First-principles data

Within HSE06-D3(BJ)//r2SCAN+rVV10, the etch step F2(g) → F (on a further Ge and a further Ge) + F (on the site's neighbour Ge), with the surface's Ge-Ge parted (the first reaction of F2 near the Si-Ge back bond of (*Ge)(*GeF)(*Si)SiF) on Si₀.₅Ge₀.₅(100)-2×1 with one F saturating the dangling bond of each dimer atom (near the site: one Ge that starts bonded to Si at 2.39, Ge at 2.44, Ge at 2.44 and Ge at 2.45 Å, 1.22 nm² cell) (remark: its k-points omit Γ, so the gap may be too wide; one random arrangement of the alloy) is found to have a computed E_g of the thin slab before reaction, surface states included of 1.82 eV, a highest occupied level of the slab relative to the vacuum level before reaction of -7.36 eV, an E_LUMO − E_vac of the slab before reaction of -5.54 eV, a computed band gap of the thin slab at the transition state, including surface states of 1.37 eV and a computed band gap of the thin slab with adsorbed products, including surface states of 1.62 eV.
The etch step (*N)2(*NH)SiF + HF(g) + HF(g) → (*N)(*NH)SiF2 + *NH + HF(g) (HF breaking the Si-N back bond (to *N), with a second HF as the proton's relay) on amorphous Si₃N₄ surface terminated with 4.3 NH₂ and 4.3 NH per nm² (at the Si that starts bonded to F at 1.61, N at 1.70, N at 1.78 and N at 1.82 Å, whose 1.78 Å bond breaks, 1.16 nm² cell) was studied in r2SCAN+rVV10 (remark: one patch of a glass that a learned potential made; one site of one small amorphous model; the surface is metastable, as it has a lower form), where its computed E_g of the thin slab before reaction, surface states included equals 3.86 eV.
The etch step (*C)3Si• + Br2(g) → (*C)3SiBr + Br(g) (the dangling bond taking Br from Br2) on hydrogen-terminated 4H-SiC(0001) with one Si-H bond per top-layer Si atom (0.98 nm² cell) was studied in HSE06-D3(BJ)//r2SCAN+rVV10 (remark: on the hexagonally stacked one of this polytype's two terraces), where its computed E_g of the thin slab before reaction, surface states included equals 2.21 eV, its highest occupied level of the slab relative to the vacuum level before reaction equals -5.63 eV, its E_LUMO − E_vac of the slab before reaction equals -3.42 eV, its computed electronic gap of the thin product slab (surface states included, no gas-phase products present) equals 3.42 eV, its vacuum-referenced energy of the slab's highest occupied state after reaction and desorption of any volatile product equals -6.66 eV and its lowest unoccupied energy level of the slab relative to vacuum after the reaction step and removal of any gaseous product equals -3.24 eV.
Within HSE06-D3(BJ)//r2SCAN+rVV10, the etch step *Sn + *OH + HCl(g) → *Sn-Cl + H2O(g) (HCl turning OH into H2O; once the site has reacted with 1 HCl) on adsorbate-free rutile SnO₂(110) (1.29 nm² cell) (remark: sensitive to the slab's thickness) is found to have a computed E_g of the thin slab before reaction, surface states included of 2.41 eV, a highest occupied level of the slab relative to the vacuum level before reaction of -8.64 eV, an E_LUMO − E_vac of the slab before reaction of -6.23 eV, a computed electronic gap of the thin product slab (surface states included, no gas-phase products present) of 2.32 eV, a vacuum-referenced energy of the slab's highest occupied state after reaction and desorption of any volatile product of -9.00 eV and a lowest unoccupied energy level of the slab relative to vacuum after the reaction step and removal of any gaseous product of -6.68 eV.
Within HSE06-D3(BJ)//r2SCAN+rVV10, the etch step *GaF2 + F2(g) → *GaF2-F + F (on 1 P), where F is shared with Ga (F2 splitting its F-F bond; once the site has reacted with 2 F2) on clean GaP(110) surface (1.25 nm² cell) (remark: a surface atom is also pulled from its site; its k-points omit Γ, so the gap may be too wide) is found to have a computed band gap of the thin slab with adsorbed products, including surface states of 2.28 eV.
Within HSE06-D3(BJ)//r2SCAN+rVV10, the reaction O-H* + Sn(iPr)(NMe2)3 → O-Sn(iPr)(NMe2)2* + HNMe2 (first ligand exchange) on hydroxylated α-Al2O3(0001), with 15.3 bridging OH per nm² (1.37 nm² cell) is found to have a computed thin-slab E_g including surface states prior to reaction of 5.60 eV, a highest occupied level of the slab relative to the vacuum level before the reaction of -6.36 eV, a vacuum-referenced LUMO level of the slab prior to the reaction of -0.76 eV, a computed final-state band gap E_g of the thin slab (with surface states, without any gas-phase product) of 4.83 eV, a vacuum-referenced highest occupied level of the reacted slab once any volatile product has desorbed of -5.59 eV and a slab LUMO energy relative to vacuum after the reaction step (any gaseous product removed) of -0.76 eV.
Within r2SCAN+rVV10, a neutral Zn atom on Al's site in bare AlN(112̄0) (1.07 nm² cell) (remark: its k-points omit Γ, so the gap may be too wide) is found to have a computed slab gap incl. surface states, Zn in the outermost atomic layer of 0.66 eV and a computed E_gap (slab with surface states), Zn in the second atomic layer of 0.50 eV.
The etch step (*F)(*NH)AlF2 → the surface without it + AlF3(g) (AlF3 leaving; once the site has reacted with 3 HF) on clean AlN(101̄0) surface (0.93 nm² cell) was studied in HSE06-D3(BJ)//r2SCAN+rVV10, where its computed electronic gap of the thin product slab (surface states included, no gas-phase products present) equals 3.83 eV, its vacuum-referenced energy of the slab's highest occupied state after reaction and desorption of any volatile product equals -6.16 eV and its lowest unoccupied energy level of the slab relative to vacuum after the reaction step and removal of any gaseous product equals -2.33 eV.
Within HSE06-D3(BJ)//r2SCAN+rVV10, the etch step *Ga + *NH + HCl(g) + H2O(g) → *Ga-Cl + *NH-H + H2O(g) (HCl splitting its H-Cl bond over Ga and NH, with H2O as the proton's relay) on GaN(101̄0) with all outermost Ga and N atoms singly capped by F and H respectively (0.99 nm² cell) is found to have a computed E_g of the thin slab before reaction, surface states included of 3.85 eV, a highest occupied level of the slab relative to the vacuum level before reaction of -8.71 eV, an E_LUMO − E_vac of the slab before reaction of -4.86 eV and a computed band gap of the thin slab at the transition state, including surface states of 3.86 eV.
The reaction O-Ge(OEt)3* + Se(SiMe3)2 → O-Ge(OEt)2(Se(SiMe3))* + SiMe3(OEt) (ligand swap with a co-reactant; following O-H* + Ge(OEt)4 → O-Ge(OEt)3* + EtOH; the grafted Ge is bonded to one O of the surface) on α-cristobalite SiO2(101) with 4.9 single silanols per nm² (1.63 nm² cell) was studied in HSE06-D3(BJ)//r2SCAN+rVV10, where its computed thin-slab E_g including surface states prior to reaction equals 7.05 eV, its highest occupied level of the slab relative to the vacuum level before the reaction equals -8.11 eV, its vacuum-referenced LUMO level of the slab prior to the reaction equals -1.06 eV, its computed thin-slab band gap including surface states at the transition state equals 5.02 eV, its computed final-state band gap E_g of the thin slab (with surface states, without any gas-phase product) equals 5.63 eV and its vacuum-referenced highest occupied level of the reacted slab once any volatile product has desorbed equals -6.58 eV.
Within HSE06-D3(BJ)//r2SCAN+rVV10, the etch step (*Ge)2GeF2 + HF(g) + HF(g) → (*Ge)GeF3 + *GeH + HF(g) (HF breaking the Ge-Ge back bond, with a second HF as the proton's relay; once the site has reacted with 1 HF) on H-terminated Ge(111) (one H per surface Ge atom) (1.25 nm² cell) (remark: its k-points omit Γ, so the gap may be too wide) is found to have a computed E_g of the thin slab before reaction, surface states included of 1.89 eV, a highest occupied level of the slab relative to the vacuum level before reaction of -5.38 eV, an E_LUMO − E_vac of the slab before reaction of -3.49 eV, a computed band gap of the thin slab at the transition state, including surface states of 1.53 eV, a computed electronic gap of the thin product slab (surface states included, no gas-phase products present) of 1.85 eV and a vacuum-referenced energy of the slab's highest occupied state after reaction and desorption of any volatile product of -5.64 eV.
The reaction O-H* + GeI4 → O-GeI3* + HI (first ligand exchange) on hydroxylated monoclinic HfO2(-111), with 2.3 terminal OH and 2.3 bridging OH per nm² (1.31 nm² cell) was studied in HSE06-D3(BJ)//r2SCAN+rVV10, where its computed thin-slab E_g including surface states prior to reaction equals 5.93 eV, its highest occupied level of the slab relative to the vacuum level before the reaction equals -7.75 eV, its vacuum-referenced LUMO level of the slab prior to the reaction equals -1.82 eV, its computed final-state band gap E_g of the thin slab (with surface states, without any gas-phase product) equals 3.74 eV, its vacuum-referenced highest occupied level of the reacted slab once any volatile product has desorbed equals -7.40 eV and its slab LUMO energy relative to vacuum after the reaction step (any gaseous product removed) equals -3.66 eV.